Computed values

amorphous InGaZnO4, O atom (bonded to 3 Ga; 2.53 Å from the defect) at interstitial H (charge +1; as a hydroxyl; nearest metals Ga at 2.6 Å, In at 2.6 Å, Zn at 2.6 Å, Zn at 2.9 Å and Ga at 3.2 Å) by LAK on r²SCAN geometries (remark: such values missed their lab check; a learned potential made the glass; includes a lasting rearrangement of the glass) => quadrupole coupling C_Q of ¹⁷O 5.78 MHz
amorphous In-Ga-Zn oxide (In:Ga:Zn = 1:3:6), O atom (bonded to 2 Ga and 2 Zn at 1.88 to 2.05 Å), defect-free, quenched sample 4 by r²SCAN with semicore states (remark: such values missed their lab check; a learned potential made the glass) => quadrupole coupling C_Q of ¹⁷O 2.54 MHz
In-Ga-O in the amorphous phase (In:Ga at. ratio 3:1), O atom (bonded to 3 In and 1 Ga at 1.90 to 2.49 Å), non-defective cell, melt-quench realization 2 by r²SCAN (remark: such values missed their lab check; a learned potential made the glass; the sign means little, as η is near 1) => quadrupole coupling C_Q of ¹⁷O -2.38 MHz, field-gradient asymmetry η 0.97
amorphous mixed oxide of indium, gallium and zinc in the atomic proportions 3:1:2, O atom (bonded to 3 In and 1 Zn at 2.06 to 2.30 Å), non-defective cell, melt-quench realization 3 by r²SCAN (remark: such values missed their lab check; a learned potential made the glass; the sign means little, as η is near 1) => quadrupole coupling C_Q of ¹⁷O -2.81 MHz, field-gradient asymmetry η 0.97
amorphous mixed oxide of indium, gallium and zinc in the atomic proportions 3:1:1, O atom (bonded to 3 In and 1 Zn; 3.23 Å from the defect) at an O vacancy holding two H (charge 0; as two H on metals; the missing O was bonded to 3 In and 1 Ga; nearest metals Ga at 1.8 Å, In at 2.3 Å, In at 2.7 Å, In at 2.7 Å and In at 3.4 Å) by HSE06 on r²SCAN geometries (remark: such values missed their lab check; a learned potential made the glass) => quadrupole coupling C_Q of ¹⁷O 2.74 MHz
In-Zn-O in the amorphous phase (In:Zn at. ratio 1:3), O atom (bonded to 3 Zn; 2.91 Å from the defect) at an O vacancy holding one H (charge -1; as H on metal; the missing O was bonded to 4 Zn; nearest metals Zn at 1.3 Å, Zn at 1.7 Å, Zn at 1.7 Å, Zn at 2.8 Å and In at 3.3 Å) by HSE06 on r²SCAN geometries (remark: such values missed their lab check; a learned potential made the glass; it may ionize in a larger cell; metals trap two of the electrons, and in HSE06 such forms are almost never as stable as charge +1; includes a lasting rearrangement of the glass) => quadrupole coupling C_Q of ¹⁷O -2.84 MHz
amorphous mixed oxide of indium, gallium and zinc in the atomic proportions 1:2:1, O atom (bonded to 2 In and 1 Zn; 3.26 Å from the defect) at an O vacancy (charge 0; the missing O was bonded to 3 Ga; nearest metals Ga at 1.6 Å, Ga at 1.6 Å, Ga at 2.4 Å, Ga at 3.2 Å and Zn at 3.4 Å) by r²SCAN (remark: such values missed their lab check; a learned potential made the glass) => quadrupole coupling C_Q of ¹⁷O 5.39 MHz, field-gradient asymmetry η 0.45
In-Ga-O in the amorphous phase (In:Ga at. ratio 1:5), O atom (bonded to 3 Ga; 2.48 Å from the defect) at interstitial H (charge -1; as H on metal; nearest metals Ga at 1.6 Å, Ga at 2.0 Å, Ga at 2.4 Å, In at 3.1 Å and Ga at 3.2 Å) by LAK on r²SCAN geometries (remark: such values missed their lab check; a learned potential made the glass; usually not the lowest form at this charge; the sign means little, as η is near 1) => quadrupole coupling C_Q of ¹⁷O 3.52 MHz
amorphous mixed oxide of indium, gallium and zinc in the atomic proportions 1:1:2, O atom (bonded to 2 In, 1 Ga and 1 Zn; 3.23 Å from the defect) at interstitial H (charge -1; as a hydroxyl; nearest metals Ga at 2.5 Å, In at 2.7 Å, Ga at 2.8 Å, In at 3.0 Å and Zn at 3.1 Å) by r²SCAN (remark: such values missed their lab check; a learned potential made the glass; the structure isn't a minimum in HSE06; metals trap two of the electrons, and in HSE06 such forms are almost never as stable as charge +1; includes a lasting rearrangement of the glass) => quadrupole coupling C_Q of ¹⁷O 1.04 MHz, field-gradient asymmetry η 0.65
amorphous In-Ga-Zn oxide (In:Ga:Zn = 1:1:4), O atom (bonded to 3 Zn; to 1 In and 3 Zn without the defect; 2.39 Å from the defect) at interstitial H (charge -1; as a hydroxyl; nearest metals In at 2.4 Å, Zn at 2.5 Å, In at 2.6 Å, Zn at 2.6 Å and Ga at 3.5 Å) by HSE06 on r²SCAN geometries (remark: such values missed their lab check; a learned potential made the glass; it may ionize in a larger cell; metals trap two of the electrons, and in HSE06 such forms are almost never as stable as charge +1; the sign means little, as η is near 1) => quadrupole coupling C_Q of ¹⁷O 2.39 MHz
amorphous In-Ga-Zn oxide (In:Ga:Zn = 1:3:2), O atom (bonded to 1 In, 2 Ga and 1 Zn; 2.58 Å from the defect) at an O vacancy holding one H (charge +1; as H on metal; the missing O was bonded to 1 In and 3 Ga; nearest metals Ga at 1.6 Å, Ga at 2.3 Å, In at 2.4 Å, Ga at 2.5 Å and Ga at 3.1 Å) by LAK on r²SCAN geometries (remark: such values missed their lab check; a learned potential made the glass) => quadrupole coupling C_Q of ¹⁷O 2.63 MHz
amorphous mixed oxide of indium, gallium and zinc in the atomic proportions 4:1:1, O atom (bonded to 1 In and 3 Zn; 3.38 Å from the defect) at an O vacancy holding one H (charge -1; as H on metal; the missing O was bonded to 1 In and 2 Ga; nearest metals Zn at 1.7 Å, In at 1.8 Å, In at 2.3 Å, In at 2.4 Å and Ga at 3.5 Å) by r²SCAN (remark: such values missed their lab check; a learned potential made the glass; metals trap two of the electrons, and in HSE06 such forms are almost never as stable as charge +1) => quadrupole coupling C_Q of ¹⁷O 1.21 MHz, field-gradient asymmetry η 0.86
amorphous In2O3, O atom (bonded to 4 In; 3.32 Å from the defect) at interstitial H (charge +1; as a hydroxyl; nearest metals In at 2.6 Å, In at 2.7 Å, In at 2.8 Å, In at 2.9 Å and In at 3.1 Å) by LAK on r²SCAN geometries (remark: such values missed their lab check; a learned potential made the glass) => quadrupole coupling C_Q of ¹⁷O -2.21 MHz
amorphous In-Ga oxide (In:Ga = 2:1), O atom (bonded to 2 In and 1 Ga; 2.80 Å from the defect) at interstitial H (charge -1; as H on metal; nearest metals In at 1.9 Å, In at 1.9 Å, In at 2.8 Å, In at 3.0 Å and In at 3.3 Å) by HSE06 on r²SCAN geometries (remark: such values missed their lab check; a learned potential made the glass; usually not the lowest form at this charge; includes a lasting rearrangement of the glass) => quadrupole coupling C_Q of ¹⁷O 3.71 MHz
In-Zn-O in the amorphous phase (In:Zn at. ratio 1:1), O atom (bonded to 3 In and 1 Zn at 2.03 to 2.27 Å), non-defective cell, melt-quench realization 1 by HSE06 on r²SCAN geometries (remark: such values missed their lab check; a learned potential made the glass) => quadrupole coupling C_Q of ¹⁷O -2.30 MHz
Ga-Zn-O in the amorphous phase (Ga:Zn at. ratio 5:1), O atom (bonded to 3 Ga at 1.86 to 1.88 Å), non-defective cell, melt-quench realization 1 by r²SCAN with semicore states (remark: such values missed their lab check; a learned potential made the glass) => quadrupole coupling C_Q of ¹⁷O 5.51 MHz
amorphous mixed oxide of indium, gallium and zinc in the atomic proportions 5:1:3, O atom (bonded to 2 In and 2 Zn; 2.39 Å from the defect) at interstitial H (charge -1; as H on metal; nearest metals In at 1.8 Å, In at 2.1 Å, Zn at 2.3 Å, In at 3.2 Å and In at 3.3 Å) by LAK on r²SCAN geometries (remark: such values missed their lab check; a learned potential made the glass; usually not the lowest form at this charge; includes a lasting rearrangement of the glass) => quadrupole coupling C_Q of ¹⁷O 1.93 MHz
amorphous mixed oxide of indium, gallium and zinc in the atomic proportions 2:1:1, O atom (bonded to 4 In; 2.78 Å from the defect) at an O vacancy holding two H (charge 0; as two H on metals; the missing O was bonded to 1 In, 1 Ga and 1 Zn; nearest metals Zn at 1.5 Å, Ga at 2.0 Å, In at 2.2 Å, Ga at 2.8 Å and Zn at 3.7 Å) by HSE06 on r²SCAN geometries (remark: such values missed their lab check; a learned potential made the glass) => quadrupole coupling C_Q of ¹⁷O 1.33 MHz
amorphous mixed oxide of indium, gallium and zinc in the atomic proportions 5:1:6, O atom (of a hydroxyl; neighbours In at 2.15 Å (which has 6 O), In at 2.19 Å (6 O), In at 2.37 Å (5 O); H at 0.971 Å; 0.97 Å from the defect) at interstitial H (charge +1; as a hydroxyl; nearest metals In at 2.6 Å, In at 2.6 Å, In at 2.7 Å, In at 2.8 Å and Zn at 3.5 Å) by r²SCAN (remark: such values missed their lab check; a learned potential made the glass; includes a lasting rearrangement of the glass) => quadrupole coupling C_Q of ¹⁷O -6.88 MHz, field-gradient asymmetry η 0.27
amorphous mixed oxide of indium, gallium and zinc in the atomic proportions 2:3:1, O atom (bonded to 1 In, 1 Ga and 1 Zn; 3.34 Å from the defect) at interstitial H (charge -1; as a hydroxyl; nearest metals Ga at 2.5 Å, In at 2.5 Å, Ga at 2.6 Å, Ga at 3.0 Å and Ga at 3.0 Å) by HSE06 on r²SCAN geometries (remark: such values missed their lab check; a learned potential made the glass; it may ionize in a larger cell; metals trap two of the electrons, and in HSE06 such forms are almost never as stable as charge +1; the sign means little, as η is near 1) => quadrupole coupling C_Q of ¹⁷O 3.72 MHz
In-Ga-O in the amorphous phase (In:Ga at. ratio 1:1), O atom (bonded to 2 In and 1 Ga at 1.85 to 2.16 Å), non-defective cell, melt-quench realization 3 by r²SCAN (remark: such values missed their lab check; a learned potential made the glass) => quadrupole coupling C_Q of ¹⁷O 3.93 MHz, field-gradient asymmetry η 0.74
amorphous mixed oxide of indium, gallium and zinc in the atomic proportions 2:1:2, O atom (bonded to 3 In and 1 Zn; 2.54 Å from the defect) at interstitial H (charge -1; as H on metal; nearest metals Zn at 1.8 Å, In at 1.9 Å, Zn at 2.4 Å, In at 3.3 Å and Zn at 3.4 Å) by HSE06 on r²SCAN geometries (remark: such values missed their lab check; a learned potential made the glass; usually not the lowest form at this charge) => quadrupole coupling C_Q of ¹⁷O -4.21 MHz
amorphous Ga2O3, O atom (bonded to 3 Ga; 2.67 Å from the defect) at an O vacancy holding one H (charge +1; as H on metal; the missing O was bonded to 3 Ga; nearest metals Ga at 1.8 Å, Ga at 1.8 Å, Ga at 2.6 Å, Ga at 3.1 Å and Ga at 3.4 Å) by LAK on r²SCAN geometries (remark: such values missed their lab check; a learned potential made the glass) => quadrupole coupling C_Q of ¹⁷O 5.29 MHz
amorphous In-Zn oxide (In:Zn = 1:5), O atom (bonded to 2 In and 2 Zn; 2.93 Å from the defect) at interstitial H (charge -1; as a hydroxyl; nearest metals Zn at 2.3 Å, Zn at 2.3 Å, Zn at 2.6 Å, Zn at 2.7 Å and Zn at 2.9 Å) by LAK on r²SCAN geometries (remark: such values missed their lab check; a learned potential made the glass; it may ionize in a larger cell; metals trap two of the electrons, and in HSE06 such forms are almost never as stable as charge +1) => quadrupole coupling C_Q of ¹⁷O -1.74 MHz
amorphous mixed oxide of indium, gallium and zinc in the atomic proportions 2:2:1, O atom (bonded to 1 In and 2 Ga at 1.84 to 2.14 Å), non-defective cell, melt-quench realization 8 by r²SCAN with semicore states (remark: such values missed their lab check; a learned potential made the glass) => quadrupole coupling C_Q of ¹⁷O 6.39 MHz
amorphous mixed oxide of indium, gallium and zinc in the atomic proportions 3:2:1, O atom (bonded to 2 In and 1 Ga; 3.40 Å from the defect) at an O vacancy (charge +2; the missing O was bonded to 2 In and 1 Ga; nearest metals In at 2.0 Å, In at 2.4 Å, Ga at 2.6 Å, Ga at 3.0 Å and Ga at 3.4 Å) by LAK on r²SCAN geometries (remark: such values missed their lab check; a learned potential made the glass) => quadrupole coupling C_Q of ¹⁷O 5.26 MHz
amorphous Ga-Zn oxide (Ga:Zn = 2:1), O atom (bonded to 3 Ga and 1 Zn; to 2 Ga and 1 Zn without the defect; 2.88 Å from the defect) at an O vacancy holding one H (charge +1; as H on metal; the missing O was bonded to 2 Ga and 1 Zn; nearest metals Ga at 1.8 Å, Zn at 2.0 Å, Ga at 2.5 Å, Zn at 3.1 Å and Ga at 3.3 Å) by LAK on r²SCAN geometries (remark: such values missed their lab check; a learned potential made the glass) => quadrupole coupling C_Q of ¹⁷O -2.25 MHz